First-principles data

crystalline Tc on amorphous HfO2; r²SCAN (remark: a learned potential made the glass; this method failed its lab check); EWF 4.236 eV
manganese bismuth (10-10)/ZrCoBi(110) interface; r²SCAN+rVV10 with HSE06 band edges (remark: this method failed a lab check: a barrier's change between two metals on one substrate); n-type SBH 0.68 eV; p-type SBH 0.61 eV
I41/amd HfSiO4(101) on P42/nmc ZrO2(100); r²SCAN+rVV10 with HSE06 band edges; hole barrier from HfSiO4 into ZrO2 0.01 eV; electron barrier from ZrO2 into HfSiO4 1.60 eV
GaP0.75As0.25/AlP0.875As0.125 heterojunction on AlAs0.0625P0.9375(001); HSE06+SOC; electron barrier from GaP0.75As0.25 into AlP0.875As0.125 -0.601 eV; hole barrier from GaP0.75As0.25 into AlP0.875As0.125 0.678 eV; theoretical band gap Eg of GaP0.75As0.25 2.073 eV; theoretical band gap Eg of AlP0.875As0.125 2.150 eV
germanium monosulfide (100) with a TaNi2(112) overlayer; r²SCAN+rVV10 (remark: this method failed a lab check: work of separation); work of separation 2.50 J/m^2
Pd(001) on HfGeO4(112) (scheelite structure); r²SCAN+rVV10 with HSE06 band edges; n-type SBH 3.14 eV
barium orthovanadate (01-12) with a Ca3PN(110) overlayer; r²SCAN+rVV10; work of separation 1.14 J/m^2; minimum interfacial distance 2.28 Å; dipole-induced potential shift at the interface -0.21 eV
ML zirconium diselenide contacted by osmium(10-10); r²SCAN+rVV10; unrelaxed W_sep 1.379 J/m^2; interlayer spacing at the contact 2.289 Å; work function Φ of the contact 5.242 eV; vacuum level (VL) shift due to the added sheet -0.219 eV
Hf3Ir on amorphous ZrO2; r²SCAN with HSE06 band edges (remark: a learned potential made the glass; doubtful); p-type SBH 4.259 eV
Pbcm PbO(100) on I4/mmm Sr4As2O(101); r²SCAN+rVV10 with HSE06 band edges; hole barrier from PbO into Sr4As2O -2.02 eV; electron barrier from Sr4As2O into PbO -0.87 eV
magnesium oxide (100) with a sodium(100) overlayer; r²SCAN+rVV10; minimum interfacial distance 2.56 Å; dipole-induced potential shift at the interface 0.81 eV
palladium sulfide (001) with a ZrCoBi(100) overlayer; r²SCAN+rVV10; work of separation 2.47 J/m^2; minimum interfacial distance 2.13 Å; dipole-induced potential shift at the interface -1.51 eV
InGaN2(100) [wurtzite (11-20)]/hexagonal copper aluminum oxide (10-10) junction; r²SCAN+rVV10 with HSE06 band edges; hole barrier from InGaN2 into CuAlO2 1.20 eV; electron barrier from CuAlO2 into InGaN2 -0.71 eV
trinickel boride/β-Ga2O3(100) interface; r²SCAN with HSE06 band edges (remark: this method failed its lab check); n-type SBH 0.21 eV; p-type SBH 3.98 eV
platinum dioxide (110) with a ruthenium dioxide (110) overlayer; r²SCAN+rVV10; minimum interfacial distance 1.96 Å; dipole-induced potential shift at the interface -1.72 eV
tin selenide (100) [Pnma] with a cesium hydride (110) overlayer; r²SCAN+rVV10; work of separation 0.44 J/m^2; minimum interfacial distance 1.94 Å; dipole-induced potential shift at the interface -2.05 eV
Ca3Au/germanium(100) interface; r²SCAN with HSE06 band edges (remark: this method failed its lab check); n-type SBH 0.10 eV; p-type SBH 0.55 eV
β-Al0.25In0.25Ga1.5O3/β-In0.25Ga1.75O3 on β-Ga2O3(−201); a dielectric-dependent hybrid+SOC; electron barrier from β-Al0.25In0.25Ga1.5O3 into β-In0.25Ga1.75O3 -0.155 eV; theoretical band gap Eg of β-Al0.25In0.25Ga1.5O3 5.051 eV; theoretical band gap Eg of β-In0.25Ga1.75O3 4.871 eV
monoclinic HZO(001) [ferroelectric hafnia (100)] with a Mo2GaC(0001) overlayer; r²SCAN+rVV10 (remark: this method failed a lab check: work of separation); work of separation 2.33 J/m^2
gallium phosphide (110)/germanium(110) junction; r²SCAN+rVV10 with HSE06 band edges (remark: this method missed its lab check); electron barrier from Ge into GaP 0.43 eV [experimental value: the interface of Ge with GaP: conduction band offset = 0.77 eV (in size, (110) face, amorphous Ge on GaP(110), photoemission)]
largely disordered Ti3Be–hafnium oxide interface; r²SCAN (remark: a learned potential made the glass); vacuum work function of the electrode cleaved from the insulator 3.571 eV; rigid work of separation 4.436 J/m^2
crystalline Nb3Au on amorphous HfO2 with 4.5 O/nm² between them; r²SCAN (remark: a learned potential made the glass); vacuum work function of the electrode cleaved from the insulator 4.751 eV; rigid work of separation 2.456 J/m^2
LuTa–hafnium oxide interface; r²SCAN (remark: a learned potential made the glass); vacuum work function of the electrode cleaved from the insulator 3.032 eV; rigid work of separation 3.726 J/m^2
Ta0.9Be0.1O1.43N0.61 on a 4H-SiC substrate; dielectric-dependent PBE0 (remark: a learned potential made the glass); theoretical Eg,ins 3.877 eV